Calculated properties

| compound | system | method | remark | result |
|---|---|---|---|---|
| reaction MoH2Cp2* → MoHCp2* + H* on Mo(110) precovered with 11.4 H per nm² | A = 1.75 nm² | harmonic transition-state theory on r2SCAN+rVV10//rev-vdW-DF2 | the same calculation in rev-vdW-DF2 missed its lab check on clean surfaces' barriers; an adsorbed state may be short-lived; may be too fast, as any rise to the separated fragments isn't counted | base-10 logarithm of the forward reaction rate constant in s⁻¹ at 200 °C 9.2; base-10 logarithm of the forward reaction rate constant in s⁻¹ at 300 °C 9.9; base-10 logarithm of the forward reaction rate constant in s⁻¹ at 400 °C 10.5 |
| the reaction CH3CH2OH* + Cl* → CH3CH2O* + HCl* on Ru(0001) | - | harmonic transition-state theory on r2SCAN+rVV10//rev-vdW-DF2 | the same calculation in rev-vdW-DF2 missed its lab check on barriers | log10(kf/s⁻¹) at 200 °C, per site at unit coverages -5.1; log10(kf/s⁻¹) at 300 °C, per site at unit coverages -1.8; log10(kf/s⁻¹) at 400 °C, per site at unit coverages 0.6; log10(k_rev/s⁻¹) at 300 °C, per site at unit coverages 8.2 |
| RhI* → Rh* + I* on the Al,Rh-terminated (110) face of RhAl | - | harmonic transition-state theory on r2SCAN+rVV10//rev-vdW-DF2 | the same calculation in rev-vdW-DF2 missed its lab check on barriers | base-10 logarithm of the forward reaction rate constant in s⁻¹ at 200 °C 8.3; base-10 logarithm of the forward reaction rate constant in s⁻¹ at 300 °C 9.0; base-10 logarithm of the forward reaction rate constant in s⁻¹ at 400 °C 9.5; log10(k_rev/s⁻¹) at 300 °C, per site at unit coverages 9.9 |
| AlH2F* → AlH2* + F* on W(110) | - | harmonic transition-state theory on r2SCAN+rVV10//rev-vdW-DF2 | the same calculation in rev-vdW-DF2 missed its lab check on barriers | base-10 logarithm of the forward reaction rate constant in s⁻¹ at 200 °C -1.0; base-10 logarithm of the forward reaction rate constant in s⁻¹ at 300 °C 1.4; base-10 logarithm of the forward reaction rate constant in s⁻¹ at 400 °C 3.1; log10(k_rev/s⁻¹) at 300 °C, per site at unit coverages 10.3; log10 of the probability of reaction per surface impingement from the gas at 300 °C 0.0 |
| SiH(CH3)3* → SiH(CH3)2* + CH3* on Co(0001) | - | harmonic transition-state theory on rev-vdW-DF2 | this method missed its lab check on barriers; it probably has a faster way to split | base-10 logarithm of the forward reaction rate constant in s⁻¹ at 200 °C -1.7; base-10 logarithm of the forward reaction rate constant in s⁻¹ at 300 °C 0.5; base-10 logarithm of the forward reaction rate constant in s⁻¹ at 400 °C 2.0; log10(k_rev/s⁻¹) at 300 °C, per site at unit coverages -8.1; log10 of the probability of reaction per surface impingement from the gas at 300 °C -11.4 |
| splitting of chemisorbed SiH2I into adsorbed SiH2 and an iodine adatom on Si-terminated C54-type TiSi2(111) | - | harmonic transition-state theory on rev-vdW-DF2 | this method missed its lab check on barriers | base-10 logarithm of the forward reaction rate constant in s⁻¹ at 200 °C 11.6; base-10 logarithm of the forward reaction rate constant in s⁻¹ at 300 °C 11.7; base-10 logarithm of the forward reaction rate constant in s⁻¹ at 400 °C 11.8; log10(k_rev/s⁻¹) at 300 °C, per site at unit coverages 10.0 |
| elementary step Ta(CH3)* + H* → Ta* + CH4* on Al3Ta(110) with Al termination | - | harmonic transition-state theory on rev-vdW-DF2 | this method missed its lab check on barriers; the saddle is only one stage's, and another may be higher; a lower minimum lies just before the saddle; DFT didn't follow the whole path | log10(kf/s⁻¹) at 200 °C, per site at unit coverages 7.7; log10(kf/s⁻¹) at 300 °C, per site at unit coverages 8.7; log10(kf/s⁻¹) at 400 °C, per site at unit coverages 9.3 |
| splitting of chemisorbed AlH3 into adsorbed AlH2 and a hydrogen adatom on Al-terminated RuAl(100) | - | harmonic transition-state theory on optB88-vdW//rev-vdW-DF2 | the same calculation in rev-vdW-DF2 missed its lab check on barriers | base-10 logarithm of the forward reaction rate constant in s⁻¹ at 200 °C 4.8; base-10 logarithm of the forward reaction rate constant in s⁻¹ at 300 °C 6.3; base-10 logarithm of the forward reaction rate constant in s⁻¹ at 400 °C 7.3; log10(k_rev/s⁻¹) at 300 °C, per site at unit coverages 8.8; log10 of the probability of reaction per surface impingement from the gas at 300 °C 0.0 |